{"formula": "MgLa2VO6(11-20) slab", "sg": "R-3", "case": "5.5 Å film", "xc": "HSE06", "E_surf [J m-2]": 0.91}
{"formula": "BaRuIrGe2(100) slab", "sg": "I-4m2", "case": "8.5 Å film", "xc": "HSE06", "remark": "doubtful: it includes the strain energy of another functional's geometry", "E_surf [J m-2]": 1.42}
{"formula": "Sc2S2Se", "sg": "Immm", "case": "(100) surface, 11.1 Å film", "xc": "rev-vdW-DF2", "remark": "doubtful: it includes the strain energy of another functional's geometry", "E_surf [J m-2]": 1.08}
{"formula": "HfTi2Si2(100) slab", "sg": "P4/mbm", "case": "6.9 Å film", "xc": "HSE06", "remark": "doubtful: it includes the strain energy of another functional's geometry", "E_surf [J m-2]": 2.58}
{"formula": "CaBiS2Br(010) slab", "sg": "C2/m", "case": "4.0 Å film", "xc": "MACE-MPA-0 (machine-learned potential)", "E_surf [J m-2]": 0.27}
{"formula": "B5P2AsSb2", "sg": "C2", "case": "(100) surface, 7.7 Å film", "xc": "r²SCAN", "E_surf [J m-2]": 1.85}
{"formula": "Ag3O4(010) slab", "sg": "P2_1/c", "case": "4.6 Å film", "xc": "LDA", "remark": "doubtful: it includes the strain energy of another functional's geometry", "E_surf [J m-2]": 1.25}
{"formula": "Rh2Pt", "sg": "I4/mmm", "case": "(100) surface, 6.8 Å film", "xc": "PBEsol", "E_surf [J m-2]": 2.66}
{"formula": "Ba6Mg5Ag(010) slab", "sg": "Cmmm", "case": "9.0 Å film", "xc": "N12", "remark": "doubtful: it includes the strain energy of another functional's geometry", "E_surf [J m-2]": 0.55}
{"formula": "SrNiH6", "sg": "R-3m", "case": "(11-20) surface, 11.6 Å film", "xc": "r2SCAN+rVV10", "E_surf [J m-2]": 0.78}
{"formula": "BaCaGe(100) slab", "sg": "Pnma", "case": "12.7 Å film", "xc": "WC", "E_surf [J m-2]": 1.01}
{"formula": "Mo2RuNi(100) slab", "sg": "I4/mmm", "case": "7.6 Å film", "xc": "r²SCAN", "E_surf [J m-2]": 3.04}
{"formula": "Hf2Ti4In2C(101) slab", "sg": "I4/mmm", "case": "19.6 Å film", "xc": "r2SCAN+SOC", "remark": "doubtful: it includes the strain energy of another functional's geometry", "E_surf [J m-2]": 1.72}
{"formula": "Zn2HfO4(010) slab", "sg": "Pbam", "case": "9.6 Å film", "xc": "r2SCAN+rVV10", "remark": "doubtful: it includes the strain energy of another functional's geometry", "E_surf [J m-2]": 0.73}
{"formula": "CuAlSe2(101) slab", "sg": "P4_2/m", "case": "16.7 Å film", "xc": "r2SCAN+D3(BJ)", "E_surf [J m-2]": 0.53}
{"formula": "Mg5La2Y", "sg": "I4/mmm", "case": "(110) surface, 5.2 Å film", "xc": "HSE06", "remark": "doubtful: it includes the strain energy of another functional's geometry", "E_surf [J m-2]": 0.81}
{"formula": "BeZnSn2As4(100) slab", "sg": "I-42m", "case": "5.8 Å film", "xc": "LDA", "remark": "doubtful: it includes the strain energy of another functional's geometry", "E_surf [J m-2]": 0.95}
{"formula": "TiMo2Al(110) slab", "sg": "F-43m", "case": "4.4 Å film", "xc": "r²SCAN", "E_surf [J m-2]": 2.26}
{"formula": "Cd2OSe(100) slab", "sg": "Pnma", "case": "12.0 Å film", "xc": "r²SCAN", "E_surf [J m-2]": 0.50}
{"formula": "La2NiZnO6(11-20) slab", "sg": "R-3", "case": "8.2 Å film", "xc": "r²SCAN", "E_surf [J m-2]": 1.29}
{"formula": "SrCoSi(100) slab", "sg": "P4/nmm", "case": "5.8 Å film", "xc": "mBEEF", "remark": "doubtful: it includes the strain energy of another functional's geometry", "E_surf [J m-2]": 1.13}
{"formula": "Hf2MoPtSi2(010) slab", "sg": "Pmc2_1", "case": "15.4 Å film", "xc": "r²SCAN", "E_surf [J m-2]": 2.41}
{"formula": "YRh2Sn(10-10) slab", "sg": "P6_3/mmc", "case": "11.5 Å film", "xc": "N12", "remark": "doubtful: it includes the strain energy of another functional's geometry", "E_surf [J m-2]": 1.78}
{"formula": "FrCuAs(010) slab", "sg": "C2/m", "case": "8.3 Å film", "xc": "r2SCAN+SOC", "remark": "doubtful: it includes the strain energy of another functional's geometry", "E_surf [J m-2]": 0.65}